Calculated properties

Within r²SCAN, Cd solute in Ag at 550 K is found to have a free energy of solute segregation to grain boundaries of -0.090 eV, an E_seg,min of -0.148 eV and a volume change per dissolved impurity atom of 2.564 Å³.
Within r²SCAN, Sr solute in Al at 500 K is found to have a free energy of solute segregation to grain boundaries of -1.738 eV, an E_seg,min of -2.549 eV and a volume change per dissolved impurity atom of 25.769 Å³.
Within r²SCAN+rVV10 with HSE06 band edges, the hexagonal MoSe₂ (0001)/tetragonal Si₃Ge (110) [diamond structure (100)] interface is found to have a VBO (film − the substrate) of -0.33 eV and a CBO (film − the substrate) of 0.24 eV.
CuZn (110) deposited on GaN (10−10) was studied in r²SCAN+rVV10 (remark: this method failed its lab check), where its work of separation (WoS) equals 1.81 J m⁻², its adhesion energy W_ad (capped at twice the metal's surface energy) equals 1.81 J m⁻² and its contact angle (CA) equals 83 °.
Within r²SCAN, Ti2AlN on α-Ga2O3(0001) is found to have an interfacial energy of -4.22 J m⁻².
Ti3Pt5 on ZnTe(110) was studied in r²SCAN with HSE06 band edges (remark: this method failed its lab check), where its n-SBH equals 0.87 eV and its p-SBH equals 1.09 eV.
Within r²SCAN+rVV10, P-4m2 Si3Ge(110) [diamond structure (100)] on Pm-3m KZnF3(100) is found to have a work of interfacial separation of 1.13 J m⁻², a shortest interatomic distance across the interface of 1.67 angstrom and an interface dipole Δ of -0.31 eV.
Within r²SCAN+rVV10 with HSE06 band edges, the orthorhombic Cs₂P₃ (111)/orthorhombic GeS (100) interface is found to have a VBO (film − the substrate) of 0.86 eV and a CBO (film − the substrate) of 0.56 eV.
Within r²SCAN+rVV10 with HSE06 band edges, the orthorhombic BaMgF₄ (010)/cubic Sr₃BiN (110) interface is found to have a VBO (film − the substrate) of -7.50 eV and a CBO (film − the substrate) of 1.24 eV.
the tetragonal AlGaAs₂ (100) [zincblende (110)]/tetragonal CuGaSe₂ (110) interface was studied in r²SCAN+rVV10 with HSE06 band edges (remark: not checked against measurements), where its VBO (film − the substrate) equals 0.21 eV and its CBO (film − the substrate) equals 0.60 eV.
tetragonal HfO₂ (101)/cubic Ir (111) was studied in r²SCAN+rVV10 (remark: it rests on a soft mode; an idealized interface; this method failed its lab check), where its inverse interface capacitance with both electronic and lattice screening equals 0.8 m²/F and its EOT increase with ions allowed to relax equals 0.3 angstrom.
Within r²SCAN with HSE06 band edges, ScSn2 on 3C-SiC(001) (remark: this method failed its lab check) is found to have an n-SBH of 0.39 eV and a p-SBH of 1.83 eV.
Within r²SCAN+rVV10 with HSE06 band edges, the cubic Gd₃Ga₅O₁₂ (110)/tetragonal Ba₂ZnN₂ (110) interface (remark: 4f levels left out) is found to have a VBO (film − the substrate) of -2.62 eV and a CBO (film − the substrate) of 1.40 eV.
Within r²SCAN+rVV10 with HSE06 band edges, the tetragonal SnO (001)/cubic Lu₂O₃ (100) interface is found to have a VBO (film − the substrate) of 2.29 eV and a CBO (film − the substrate) of -3.19 eV.
Within r²SCAN+rVV10 with HSE06 band edges, cubic Ca₂Nb₂O₇ (110) with a cubic ZrW₂ (110) overlayer (remark: this method failed a lab check: a barrier's change between two metals on one substrate) is found to have an n-SBH of 0.38 eV and a p-SBH of 2.54 eV.
Within r²SCAN+rVV10, Pm-3n Nb3Au(100) on P42/mnm RuO2(100) is found to have a work of interfacial separation of 5.47 J m⁻², a shortest interatomic distance across the interface of 1.97 angstrom and a contact potential difference of -1.93 eV.
cubic CaF₂ (111)/rhombohedral Ba₃P₂O₈ (0001) was studied in r²SCAN+rVV10, where its work of interfacial separation equals 0.27 J m⁻², its shortest interatomic distance across the interface equals 2.73 angstrom and its interface dipole Δ equals 0.47 eV.
Within r²SCAN+rVV10 with HSE06 band edges, the orthorhombic BaTiO₃ (100)/SiC (110) [F-43m] interface is found to have a VBO (film − the substrate) of -2.02 eV and a CBO (film − the substrate) of -0.73 eV.
cubic CaF₂ (111) with a hexagonal Ti₃Al (0001) overlayer was studied in r²SCAN+rVV10 with HSE06 band edges (remark: this method failed a lab check: a barrier's change between two metals on one substrate), where its n-SBH equals 2.42 eV and its p-SBH equals 7.08 eV.
cubic HoHg (110)/hexagonal WC (10-10) was studied in r²SCAN+rVV10, where its work of interfacial separation equals 3.18 J m⁻², its shortest interatomic distance across the interface equals 2.45 angstrom and its contact potential difference equals -1.64 eV.
the LaNi₃/6H-SiC (000-1) contact was studied in r²SCAN with HSE06 band edges (remark: this method failed its lab check), where its n-SBH equals 1.55 eV and its p-SBH equals 1.36 eV.
Within r²SCAN+rVV10, monoclinic Nb₆C₅ (021)/tetragonal PbTiO₃ (100) is found to have a shortest interatomic distance across the interface of 2.02 angstrom and an interface dipole Δ of -0.09 eV.
Within r²SCAN+rVV10, Pm-3m RuAl(100) on Pnma SrHfO3(010) is found to have a shortest interatomic distance across the interface of 2.10 angstrom and an interface dipole Δ of 0.79 eV.
Within HSE06 with spin–orbit coupling, the Al₀.₈₇₅Ga₀.₁₂₅As₀.₀₆₂₅P₀.₉₃₇₅/GaP heterojunction on GaP(001) is found to have a CBO (second layer − the first layer) of 0.534 eV, a VBO (first layer − the second layer) of -0.458 eV, a calculated band gap of the first layer of 2.142 eV and a calculated band gap of the second layer of 2.218 eV.
Within r²SCAN+rVV10, cubic LaPd₃ (100)/cubic GdSb (100) is found to have a work of interfacial separation of 2.23 J m⁻², a shortest interatomic distance across the interface of 2.58 angstrom and a contact potential difference of 0.66 eV.
Within r²SCAN, Al in place of Si at the interface of C49-TiSi2(131) on Si(111) (1.3×10¹⁴ per cm²) (remark: an idealized interface; this method failed its lab check) is found to have a relative energy E_rel on an interior Si lattice site (main interface site taken as zero) of 1.25 eV, a relative energy ΔE (Si site, Si atomic layer 6, main interface site = 0) of 1.20 eV, a substitutional impurity energy in the third atomic plane of silicon, referenced to the principal interface site of 0.89 eV, an energy change on moving the impurity from the main interface site to a substitutional site in the first silicon atomic layer of 0.42 eV, a substitutional site energy on the Si site in the first atomic layer of C49-TiSi₂, relative to the main interface site of 0.00 eV and a ΔE(X_Si, bulk C49-TiSi₂), referenced to the main interface site of 0.13 eV.
Sb (0001) deposited on tetragonal zirconia-structured ZrO₂ (001) was studied in r²SCAN+rVV10, where its interlayer distance at the interface equals 2.59 angstrom.
Within r²SCAN+rVV10, Rh (111) deposited on tetragonal zirconia-structured ZrO₂ (001) is found to have an interlayer distance at the interface of 1.94 angstrom.
a-BLaO₃ on GaSb was studied in dielectric-dependent PBE0 (remark: a learned potential made the glass; this method failed its lab check), where its calculated gate dielectric bandgap equals 6.772 eV.
rhombohedral GeTe (11-20)/SiO₂ (100) [P4₁2₁2] was studied in r²SCAN+rVV10, where its shortest interatomic distance across the interface equals 1.81 angstrom.
Within r²SCAN+rVV10 with HSE06 band edges, Cu (001) deposited on GaN (11−20) is found to have an n-SBH of 1.33 eV. As measured, Cu on GaN has a Schottky barrier for electrons of 0.84 eV ((0001) face, XPS).
Within r²SCAN+rVV10, tetragonal InGaSb₂ (100) [zincblende (110)]/orthorhombic MoO₃ (100) is found to have a work of interfacial separation of 0.36 J m⁻², a shortest interatomic distance across the interface of 1.85 angstrom and an interface dipole Δ of -2.44 eV.